Calculated properties

harmonic transition-state theory on optB88-vdW//rev-vdW-DF2 predicts that the elementary step RhCl(CO)2* → Rh(CO)2* + Cl* on C2H5-covered Rh(111) with 5.0 preadsorbed C2H5 per nm² (1.01 nm² cell) (remark: the same calculation in rev-vdW-DF2 missed its lab check on clean surfaces' barriers; the layer rearranges into a higher form than its reference, and a lower one may exist; may be too fast, as any rise to the separated fragments isn't counted) has a log10(kf/s⁻¹) at 200 °C of 11.4, a log10(kf/s⁻¹) at 300 °C of 11.7 and a log10(kf/s⁻¹) at 400 °C of 11.9. r2SCAN+rVV10//rev-vdW-DF2 predicts that the reaction Al(N(CH3)2)* → Al* + N(CH3)2* on Al/Rh-terminated RhAl(110) precovered with 5.9 P per nm² (1.01 nm² cell) (remark: the same calculation in rev-vdW-DF2 missed its lab check on clean surfaces' barriers; the surface itself rearranges; the barrier may be too high, as the path starts above the reactants' lowest state) has an activation barrier relative to the adsorbed reactant of 1.38 eV and an activation energy of the reverse reaction from the separately adsorbed products of 0.31 eV. HSE06 gives Cu on Hf's site in HfSiO4 (space group I41/amd) (charge 0, spin 3/2, about Cs symmetry, nucleus: Si with 4 O at 1.57 to 1.67 Å, 3.49 Å from the atom with the most spin) (remark: a lower, rearranged state exists; the ground state is unsure) a ∫(ρ↑ − ρ↓) dV over the atom's Voronoi cell of -0.015 electrons, a net s-electron spin within the atom's projector augmented-wave sphere of -0.003 electrons, a p-orbital spin population in the atom's PAW sphere of -0.010 electrons and an integrated d spin density inside the atomic PAW sphere of -0.005 electrons. HSE06 predicts that Cr on Hf's site in monoclinic HfO2 (space group P21/c) (charge -1, 3 unpaired electrons) has a distance between Cr and its nearest O neighbour of 1.92 angstrom, a Cr–O stretching force constant for the nearest O atom of 7.3 eV/Å², an interatomic distance r_Cr–O (2nd nearest O) of 1.93 angstrom, a Cr–O stretching force constant for the 2nd nearest O atom of 7.3 eV/Å², a Cr–O distance (3rd nearest O atom) of 2.03 angstrom and a Cr–O bond-stretching force constant k (3rd closest O atom) of 1.6 eV/Å². r2SCAN with HSE06 band edges predicts that Ge substituting for Si in alpha-Si3N4 (on the 6c site with 4 N neighbours at a mean 1.74 Å, in the growth that favours it most, with chemical potentials relative to the elements of 0 eV for Ge and -1.6 eV for Si) (remark: an unsure finite-size correction; not checked against measurements) has a formation energy (charge -3, Fermi level at VBM) of 17.76 eV and a formation energy (charge -4, Fermi level at VBM) of 23.28 eV. a mean-field microkinetic model on RPBE//rev-vdW-DF2 (worse than guessing on published processes) predicts that thermal ALD of ZrSi2 on ZrSi2(021) with Si termination (lattice axes c < a < b), ZrBr4 then SiCl4 then H2 (doses: 10 Pa for 2 s then 100 Pa for 10 s then 100 Pa for 10 s, with 5 s purges) (remark: this model missed its lab check; no growth of ZrSi2; that may be false, as this functional puts deposition too far uphill) has a net Si deposition per ALD cycle at 400 °C of 0.00 atoms/nm² and a net Zr deposition per ALD cycle at 400 °C of 0.00 atoms/nm². r2SCAN ΔSCF predicts that the nearest metal to an H on metal at an O vacancy holding one H (charge -1; with two electrons trapped on metals) in In-Ga-Zn oxide (amorphous, 1:2:1 metal atomic ratio) (remark: not checked against measurements; a learned potential made the glass; without the cell's charged background, about 0.2 eV higher per unit of positive charge; some sites may ionize in a larger cell; some sites aren't minima in HSE06; some sites include a lasting rearrangement of the glass; most sites are probably less stable than at charge +1) has a mean Ga 2p core-level binding-energy shift over 15 Ga sites (relative to the Ga mean in the defect-free film) of -0.24 eV, a Ga 2p BE shift vs. the defect-free film's Ga mean (lowest of 15 Ga sites) of -0.77 eV, a Ga 2p core-level shift (CLS) from the mean Ga 2p BE of the defect-free film, maximum across the 15 sites that are Ga of 0.27 eV, a chemical shift of the Ga 2p binding energy with respect to its average in the defect-free film, averaged over the 9 Ga atoms bound to 3 O and 1 H of -0.16 eV and a chemical shift of the Ga 2p binding energy with respect to its average in the defect-free film, averaged over the 6 Ga atoms bound to 4 O and 1 H of -0.35 eV. r²SCAN predicts that an O atom (bonded to 3 In and 1 Zn; 2.81 Å from the defect) at interstitial H (charge -1; as a hydroxyl; nearest metals Zn at 2.5 Å, In at 2.5 Å, Zn at 2.5 Å, In at 2.9 Å and Zn at 3.1 Å) in In-Zn-O in the amorphous phase (In:Zn at. ratio 2:1) (remark: not checked against measurements; a learned potential made the glass; it may ionize in a larger cell; metals trap two of the electrons, and in HSE06 such forms are almost never as stable as charge +1; without the cell's charged background, about 0.2 eV higher per unit of positive charge; with the core hole its sign may differ) has an initial-state O 1s core-level shift (CLS) from the mean O binding energy in the defect-free film of -0.60 eV and a ΔEB(O 1s, initial state) with respect to the same site in the defect-free cell of 0.01 eV. HSE06 gives an Al vacancy adjacent to Hf substituting for Al in corundum (Al2O3) (charge +1, spin 3/2, about C1 symmetry, nucleus: Al with 6 O at 1.83 to 1.96 Å, 3.71 Å from the atom with the most spin) (remark: the ground state is unsure; the isotropic part lacks core polarization) a smallest-magnitude principal value of the ²⁷Al hyperfine tensor of -11.7 MHz, a principal ²⁷Al hyperfine coupling of second-largest magnitude of -12.1 MHz and a principal ²⁷Al hyperfine coupling of largest magnitude of -13.2 MHz. PBE0-D3(BJ)//ωB97X-D3(BJ) gives the reaction of In(CH3O)2F with CH3OH to form In(CH3O)3 and HF in the gas phase an enthalpy of reaction at 298 K of 36.1 kJ mol⁻¹. r2SCAN+rVV10//rev-vdW-DF2 predicts that the reaction Pt(CH2CHCH2)2* → Pt(CH2CHCH2)* + CH2CHCH2* on Si-terminated PtSi(011) (axes b < a < c) precovered with 3.8 N(CH3)2 per nm² (1.58 nm² cell) (remark: the same calculation in rev-vdW-DF2 missed its lab check on clean surfaces' barriers) has an activation barrier relative to the adsorbed reactant of 0.28 eV and a saddle-point energy with respect to the gaseous reactant of -2.11 eV. r²SCAN gives vanadium substituting for Al in ordered In0.25Al0.75As (space group P-43m) (an ordered alloy) a QTAIM charge of the V atom with the defect in the +1 charge state of 1.29 e, a QTAIM charge of the V atom with the defect in the 0 charge state of 1.25 e and a QTAIM charge of the V atom with the defect in the -1 charge state of 1.11 e.